Compound, Symmetry, System, Method, Remark, Result
diamond cubic Si, Fd-3m, "interstitial Tc, net spin 0 μB at charge +1 and 1 μB at charge 0", HSE06 hybrid DFT, such values missed their lab check, luminescence band width at 0 K for capture of an electron by the defect with charge +1 0.05 eV; 0 K emission peak width (FWHM) for capture of a VBM hole by the 0 charge state 0.05 eV
gallium nitride (GaN), -, "W interstitial defect (Wᵢ), total magnetization (μB): 1 for q = +3, 2 for q = +2, metastable minimum for q = +3", HISS, such values missed their lab check, luminescence band width at 0 K for capture of an electron by the defect with charge +3 0.44 eV
zinc-blende SiGe, F-43m, "Pd on Si's site, an ordered alloy, net spin 0 μB at charge 0 and 1 μB at charge -1", DD-r²SCAN, the same atoms are lower as another defect; the spin is unsure; such values missed their lab check, luminescence band width at 0 K for capture of an electron by the defect with charge 0 0.07 eV
monoclinic HfO2, P21/c, "P on Hf's site, net spin 1 μB at charge 0 and 0 μB at charge -1", HISS, one charge is never the lowest (negative U); the host also self-traps holes; such values missed their lab check, 0 K emission peak width (FWHM) for capture of a VBM hole by the -1 charge state 0.61 eV
β-Ga₂O₃, -, "N on the O site (N_O), on O bonded to 3 Ga at 1.91 Å on average, magnetization 1 μB per cell at charge +4 and 0 μB per cell at charge +3", DD-r²SCAN, it has rearranged away from the named sites; the same atoms are lower as another defect; one charge is never the lowest (negative U); the spin is unsure; such values missed their lab check, luminescence band width at 0 K for capture of an electron by the defect with charge +4 0.59 eV
4H-SiC, -, "Ca on the Si site (Ca_Si), quasi-cubic Si site, spin moment 1 μB in charge state +1 and 2 μB in charge state 0", HSE06 hybrid DFT, the spin is unsure; may be a broken-symmetry spin state; such values missed their lab check, luminescence band width at 0 K for capture of an electron by the defect with charge +1 0.27 eV
β-Si₃N₄, P6₃/m, "As on the N site (As_N), N site with Si coordination number 3 and average bond distance 1.73 Å, supercell moment 1 μB for charge +1, 0 μB for charge 0, metastable atomic arrangement for charge 0", r2SCAN meta-GGA, one charge is never the lowest (negative U); such values missed their lab check, luminescence band width at 0 K for capture of an electron by the defect with charge +1 0.61 eV; 0 K emission peak width (FWHM) for capture of a VBM hole by the 0 charge state 0.56 eV
α-quartz SiO2, P3221, "Au on Si's site, net spin 2 μB at charge +1 and 1 μB at charge 0", HISS, such values missed their lab check, luminescence band width at 0 K for capture of an electron by the defect with charge +1 0.62 eV